First-principles data

| formula | symmetry | functional | result |
|---|---|---|---|
| NaGe₂ | P-3m1, trigonal | r2SCAN+D3(BJ) | density of states within about 0.2 eV of the Fermi level 0.411 states/eV per atom; mean Fermi velocity 5.152 10⁵ m/s |
| B2 ScRu | Pm-3m | PBE+rVV10L | density of states within about 0.2 eV of the Fermi level 0.937 states/eV per atom; mean Fermi velocity 5.178 10⁵ m/s; Drude plasma energy (mean over directions) 7.367 eV; resistivity times mean free path, ρλ (mean over directions) 6.346 10⁻¹⁶ Ω m² |